Computed values

Compound; Case; Functional; Remark; Result
isolated slab with 8 metal-atom layers built from bulk P21/c ZrO2 in the (-101) orientation; NH groups replacing surface oxygen one for one, 3 per 35 Å² on each face; r2SCAN+rVV10; not checked against measurements; "vertical distance from cation layer 1 to cation layer 2, counted from the surface and averaged over the upper and lower faces 1.579 Å; vertical distance from cation layer 2 to cation layer 3, counted from the surface and averaged over the upper and lower faces 2.023 Å; vertical distance from cation layer 3 to cation layer 4, counted from the surface and averaged over the upper and lower faces 2.011 Å; vertical distance from cation layer 4 to cation layer 5, counted from the surface and averaged over the upper and lower faces 1.997 Å"
free-standing (010) slab of antipolar orthorhombic (Pbca) Hf0.5Zr0.5O2 with 6 cation layers; indexing basis (a, b, c) = (10.0, 5.2, 5.1) Å, interleaved Hf and Zr planes, ε∥ = -1.5% (biaxial), both faces bare; r2SCAN+rVV10; not checked against measurements; "distance between cation planes 1 and 2, counting from the side with the higher vacuum potential 2.606 Å; distance between cation planes 2 and 3, counting from the side with the higher vacuum potential 2.665 Å; distance between cation planes 3 and 4, counting from the side with the higher vacuum potential 2.643 Å; distance between cation planes 4 and 5, counting from the side with the higher vacuum potential 2.665 Å; distance between cation planes 5 and 6, counting from the side with the higher vacuum potential 2.598 Å"
t-HfO2 (112) slab in vacuum (P42/nmc, 8 cation layers); indexed with a = 3.6 Å, b = 3.6 Å, c = 5.2 Å, 1 × (O → 2 F) per 36 Å² surface cell on each side; r2SCAN+rVV10; "not checked against measurements; it may have no barrier to the lower form; only metastable"; "vertical distance from cation layer 1 to cation layer 2, counted from the surface and averaged over the upper and lower faces 1.618 Å; vertical distance from cation layer 2 to cation layer 3, counted from the surface and averaged over the upper and lower faces 1.921 Å; vertical distance from cation layer 3 to cation layer 4, counted from the surface and averaged over the upper and lower faces 1.777 Å; vertical distance from cation layer 4 to cation layer 5, counted from the surface and averaged over the upper and lower faces 1.861 Å"